Calculated properties

Q: What does r2SCAN meta-GGA give for Ge5La5Rh2 (C2/m)?
A: The interband ε2 (3 eV) is 14 and the interband ε2 (5 eV) is 8.3.

Q: What does r2SCAN meta-GGA give for RhPd5 (Cmmm)?
A: The interband ε2 (3 eV) is 10 and the interband ε2 (5 eV) is 4.9.

Task: estimate the r2SCAN meta-GGA result for CoGaIn4Y (P4/mmm).
Answer: interband ε2 (3 eV) 15 and interband ε2 (5 eV) 7.7

Task: estimate the r2SCAN meta-GGA result for Ag5La4Y (P4/mmm).
Answer: interband ε2 (3 eV) 7.1 and interband ε2 (5 eV) 5.0

Q: What does r2SCAN meta-GGA give for In3IrSr (Imma)?
A: The interband ε2 (0.5 eV) is 31, the interband ε2 (0.75 eV) is 22, the interband ε2 (1 eV) is 21, the interband ε2 (1.25 eV) is 21, the interband ε2 (1.5 eV) is 19 and the interband ε2 (2 eV) is 20.

Task: estimate the r2SCAN meta-GGA result for IrNbTi2 (P4_2/mmc).
Answer: interband ε2 (0.5 eV) 77, interband ε2 (0.75 eV) 56, interband ε2 (1 eV) 44, interband ε2 (1.25 eV) 44, interband ε2 (1.5 eV) 43 and interband ε2 (2 eV) 34

Task: estimate the r2SCAN+rVV10 result for MgPtTe2 (Immm).
Answer: interband ε2 (0.5 eV) 0.00, interband ε2 (0.75 eV) 0.03, interband ε2 (1 eV) 0.07, interband ε2 (1.25 eV) 0.70, interband ε2 (1.5 eV) 2.7 and interband ε2 (2 eV) 22

Q: What does r2SCAN meta-GGA give for Al4Ru5Sn (P4/mmm)?
A: The interband ε2 (3 eV) is 11 and the interband ε2 (5 eV) is 5.5.

Q: What does r2SCAN meta-GGA give for GaMoTi2 (P4/mmm)?
A: The interband ε2 (3 eV) is 22 and the interband ε2 (5 eV) is 11.

Task: estimate the r2SCAN+rVV10 result for Ag6BaBi2 (P4/mmm).
Answer: interband ε2 (0.5 eV) 26, interband ε2 (0.75 eV) 28, interband ε2 (1 eV) 27, interband ε2 (1.25 eV) 22, interband ε2 (1.5 eV) 17 and interband ε2 (2 eV) 9.3

Q: What does r2SCAN meta-GGA give for BiC2InY4 (P-6m2)?
A: The interband ε2 (0.5 eV) is 14, the interband ε2 (0.75 eV) is 23, the interband ε2 (1 eV) is 20, the interband ε2 (1.25 eV) is 15, the interband ε2 (1.5 eV) is 16 and the interband ε2 (2 eV) is 12.

Task: estimate the r2SCAN meta-GGA result for Ca2Cu4Ga3Sn (P-4m2).
Answer: interband ε2 (0.5 eV) 75, interband ε2 (0.75 eV) 71, interband ε2 (1 eV) 33, interband ε2 (1.25 eV) 24, interband ε2 (1.5 eV) 24 and interband ε2 (2 eV) 15

Task: estimate the r2SCAN meta-GGA result for ordered Ti2Ga0.5Al2.5 (P4/m).
Answer: interband ε2 (0.5 eV) 61, interband ε2 (0.75 eV) 44, interband ε2 (1 eV) 36, interband ε2 (1.25 eV) 28, interband ε2 (1.5 eV) 25 and interband ε2 (2 eV) 19

Q: What does r2SCAN meta-GGA give for Ba2PtSi3 (Fmmm)?
A: The interband ε2 (3 eV) is 11 and the interband ε2 (5 eV) is 6.0.

Task: estimate the r2SCAN meta-GGA result for AuPd5Sn4 (Immm).
Answer: interband ε2 (0.5 eV) 92, interband ε2 (0.75 eV) 51, interband ε2 (1 eV) 31, interband ε2 (1.25 eV) 25, interband ε2 (1.5 eV) 20 and interband ε2 (2 eV) 14

Q: What does r2SCAN+rVV10 give for BiInZn (F-43m)?
A: The interband ε2 (3 eV) is 14 and the interband ε2 (5 eV) is 3.6.